Calculated properties

At the DFT (r2SCAN) level, ScAlN₂ [R3̄m] (at 10 GPa) shows a lowest optical phonon frequency at Γ (imaginary shown as negative) of 244.8 cm⁻¹, a mean κ_lat (T = 300 K) of 39.47 W m⁻¹ K⁻¹, a lattice thermal conductivity perpendicular to the c axis at room temperature of 39.24 W m⁻¹ K⁻¹, a lattice thermal conductivity κL along c at room temperature of 39.94 W m⁻¹ K⁻¹ and a lattice thermal conductivity (κxx + κyy + κzz)/3 at room temperature with one isotope per element of 39.49 W m⁻¹ K⁻¹.